DFT results

heavily germanium-doped GaAs (F-43m, 1.4×10²¹ dopant atoms/cm³ on 6.25% of the gallium sites), periodically doped with neutral impurities, r2SCAN cell parameters from before doping, excluding SOC | TASK on r2SCAN geometries (remark: not checked against measurements) | position of the L conduction-band minimum relative to E_c before doping: 0.340 eV
SiGe:Sn (F-43m, N_Sn = 7.3×10²⁰ cm⁻³, 3.12% of Si sites), chemically ordered alloy, periodic neutral impurities, r2SCAN lattice of the undoped host, spin-orbit coupling neglected | LAK on r2SCAN geometries (remark: not checked against measurements) | position of the L conduction-band minimum relative to E_c before doping: 0.451 eV | change in L-valley energy upon doping, measured from the conduction band edge: 0.018 eV
GaAs:Se (F-43m, N_Se = 8.1×10²⁰ cm⁻³, 3.7% of As sites), periodically doped with neutral impurities, r2SCAN cell parameters from before doping, excluding SOC | LAK on r2SCAN geometries (remark: not checked against measurements) | position of the L conduction-band minimum relative to E_c before doping: 0.272 eV | change in L-valley energy upon doping, measured from the conduction band edge: 0.076 eV
SiGe (F-43m) with Sb on 0.926% of the Ge sites (2.2×10²⁰ cm⁻³), ordered alloy, periodic array of neutral dopants, at the undoped r2SCAN lattice, no spin-orbit coupling | LAK on r2SCAN geometries (remark: not checked against measurements) | position of the L conduction-band minimum relative to E_c before doping: 0.451 eV | change in L-valley energy upon doping, measured from the conduction band edge: 0.005 eV
GaAs:C (F-43m, N_C = 3.4×10²⁰ cm⁻³, 1.56% of Ga sites), periodically doped with neutral impurities, r2SCAN cell parameters from before doping, excluding SOC | TASK on r2SCAN geometries (remark: not checked against measurements) | position of the L conduction-band minimum relative to E_c before doping: 0.338 eV
SiGe:Bi (F-43m, N_Bi = 2.2×10²⁰ cm⁻³, 0.926% of Si sites), chemically ordered alloy, periodic neutral impurities, r2SCAN lattice of the undoped host, spin-orbit coupling neglected | DFT-r2SCAN (remark: not checked against measurements) | position of the L conduction-band minimum relative to E_c before doping: 0.421 eV | change in L-valley energy upon doping, measured from the conduction band edge: 0.017 eV
GaAs:Cd (F-43m, N_Cd = 6.9×10²⁰ cm⁻³, 3.12% of Ga sites), periodically doped with neutral impurities, r2SCAN cell parameters from before doping, excluding SOC | HSE06 on r2SCAN geometries (remark: not checked against measurements) | position of the L conduction-band minimum relative to E_c before doping: 0.411 eV | change in L-valley energy upon doping, measured from the conduction band edge: 0.014 eV
heavily thallium-doped SiGe (F-43m, 1.5×10²¹ dopant atoms/cm³ on 6.25% of the silicon sites), chemically ordered alloy, periodic neutral impurities, r2SCAN lattice of the undoped host, spin-orbit coupling neglected | LAK on r2SCAN geometries (remark: not checked against measurements) | position of the L conduction-band minimum relative to E_c before doping: 0.450 eV | change in L-valley energy upon doping, measured from the conduction band edge: 0.025 eV
SiGe:P (F-43m, N_P = 8.7×10²⁰ cm⁻³, 3.7% of Si sites), chemically ordered alloy, periodic neutral impurities, r2SCAN lattice of the undoped host, spin-orbit coupling neglected | HSE06 on r2SCAN geometries (remark: not checked against measurements) | position of the L conduction-band minimum relative to E_c before doping: 0.430 eV | change in L-valley energy upon doping, measured from the conduction band edge: -0.055 eV
SiGe:In (F-43m, N_In = 3.7×10²⁰ cm⁻³, 1.56% of Si sites), chemically ordered alloy, periodic neutral impurities, r2SCAN lattice of the undoped host, spin-orbit coupling neglected | TASK on r2SCAN geometries (remark: not checked against measurements) | position of the L conduction-band minimum relative to E_c before doping: 0.541 eV | change in L-valley energy upon doping, measured from the conduction band edge: -0.006 eV
GaAs:Te (F-43m, N_Te = 8.1×10²⁰ cm⁻³, 3.7% of As sites), periodically doped with neutral impurities, r2SCAN cell parameters from before doping, excluding SOC | LAK on r2SCAN geometries (remark: not checked against measurements) | position of the L conduction-band minimum relative to E_c before doping: 0.272 eV | change in L-valley energy upon doping, measured from the conduction band edge: -0.022 eV
SiGe:P (F-43m, N_P = 7.3×10²⁰ cm⁻³, 3.12% of Si sites), chemically ordered alloy, periodic neutral impurities, r2SCAN lattice of the undoped host, spin-orbit coupling neglected | DFT-r2SCAN (remark: not checked against measurements) | position of the L conduction-band minimum relative to E_c before doping: 0.421 eV | change in L-valley energy upon doping, measured from the conduction band edge: -0.024 eV
GaAs:Sn (F-43m, N_Sn = 6.9×10²⁰ cm⁻³, 3.12% of Ga sites), periodically doped with neutral impurities, r2SCAN cell parameters from before doping, excluding SOC | TASK on r2SCAN geometries (remark: not checked against measurements) | position of the L conduction-band minimum relative to E_c before doping: 0.337 eV | change in L-valley energy upon doping, measured from the conduction band edge: 0.041 eV
GaAs:C (F-43m, N_C = 3.4×10²⁰ cm⁻³, 1.56% of As sites), periodically doped with neutral impurities, r2SCAN cell parameters from before doping, excluding SOC | DFT-r2SCAN (remark: not checked against measurements) | position of the L conduction-band minimum relative to E_c before doping: 0.410 eV | change in L-valley energy upon doping, measured from the conduction band edge: 0.068 eV
SiGe (F-43m) with Bi on 3.7% of the Si sites (8.7×10²⁰ cm⁻³), ordered alloy, periodic array of neutral dopants, at the undoped r2SCAN lattice, no spin-orbit coupling | TASK on r2SCAN geometries (remark: not checked against measurements) | position of the L conduction-band minimum relative to E_c before doping: 0.541 eV | change in L-valley energy upon doping, measured from the conduction band edge: -0.018 eV
SiGe:B (F-43m, N_B = 8.7×10²⁰ cm⁻³, 3.7% of Ge sites), chemically ordered alloy, periodic neutral impurities, r2SCAN lattice of the undoped host, spin-orbit coupling neglected | LAK on r2SCAN geometries (remark: not checked against measurements) | position of the L conduction-band minimum relative to E_c before doping: 0.451 eV | change in L-valley energy upon doping, measured from the conduction band edge: -0.025 eV
SiGe:N (F-43m, N_N = 7.3×10²⁰ cm⁻³, 3.12% of Si sites), chemically ordered alloy, periodic neutral impurities, r2SCAN lattice of the undoped host, spin-orbit coupling neglected | TASK on r2SCAN geometries (remark: not checked against measurements) | position of the L conduction-band minimum relative to E_c before doping: 0.541 eV
SiGe (F-43m) with C on 3.12% of the Si sites (7.3×10²⁰ cm⁻³), ordered alloy, periodic array of neutral dopants, at the undoped r2SCAN lattice, no spin-orbit coupling | TASK on r2SCAN geometries (remark: not checked against measurements) | position of the L conduction-band minimum relative to E_c before doping: 0.541 eV
GaAs:C (F-43m, N_C = 6.9×10²⁰ cm⁻³, 3.12% of As sites), periodically doped with neutral impurities, r2SCAN cell parameters from before doping, excluding SOC | LAK on r2SCAN geometries (remark: not checked against measurements) | position of the L conduction-band minimum relative to E_c before doping: 0.269 eV | change in L-valley energy upon doping, measured from the conduction band edge: 0.195 eV
GaAs:Si (F-43m, N_Si = 3.4×10²⁰ cm⁻³, 1.56% of Ga sites), periodically doped with neutral impurities, r2SCAN cell parameters from before doping, excluding SOC | LAK on r2SCAN geometries (remark: not checked against measurements) | position of the L conduction-band minimum relative to E_c before doping: 0.271 eV | change in L-valley energy upon doping, measured from the conduction band edge: 0.014 eV
SiGe:Al (F-43m, N_Al = 7.3×10²⁰ cm⁻³, 3.12% of Si sites), chemically ordered alloy, periodic neutral impurities, r2SCAN lattice of the undoped host, spin-orbit coupling neglected | HSE06 on r2SCAN geometries (remark: not checked against measurements) | position of the L conduction-band minimum relative to E_c before doping: 0.427 eV | change in L-valley energy upon doping, measured from the conduction band edge: 0.022 eV
GaAs:Cd (F-43m, N_Cd = 3.4×10²⁰ cm⁻³, 1.56% of Ga sites), periodically doped with neutral impurities, r2SCAN cell parameters from before doping, excluding SOC | TASK on r2SCAN geometries (remark: not checked against measurements) | position of the L conduction-band minimum relative to E_c before doping: 0.338 eV | change in L-valley energy upon doping, measured from the conduction band edge: 0.001 eV
SiGe:Ga (F-43m, N_Ga = 8.7×10²⁰ cm⁻³, 3.7% of Ge sites), chemically ordered alloy, periodic neutral impurities, r2SCAN lattice of the undoped host, spin-orbit coupling neglected | HSE06 on r2SCAN geometries (remark: not checked against measurements) | position of the L conduction-band minimum relative to E_c before doping: 0.430 eV | change in L-valley energy upon doping, measured from the conduction band edge: 0.008 eV
SiGe (F-43m) with Al on 6.25% of the Ge sites (1.5×10²¹ cm⁻³), ordered alloy, periodic array of neutral dopants, at the undoped r2SCAN lattice, no spin-orbit coupling | DFT-r2SCAN (remark: not checked against measurements) | position of the L conduction-band minimum relative to E_c before doping: 0.421 eV | change in L-valley energy upon doping, measured from the conduction band edge: 0.072 eV